First-principles data

ZrTiCo11 in Imm2 was studied in r2SCAN, where its shear modulus of elasticity equals 80.8 GPa, its Young's modulus E equals 213 GPa, its Poisson's ratio (μ) equals 0.32, its density equals 8.33 g cm⁻³, its bulk modulus under hydrostatic loading equals 192 GPa and its elastic anisotropy (universal index) equals 0.26.
Within r2SCAN, WPd4Pt4 in I4/mmm is found to have a shear modulus of elasticity of 79.1 GPa, a Young's modulus E of 214 GPa, a Poisson's ratio (μ) of 0.35, a density of 17 g cm⁻³, a bulk modulus under hydrostatic loading of 237 GPa and an elastic anisotropy (universal index) of 0.66.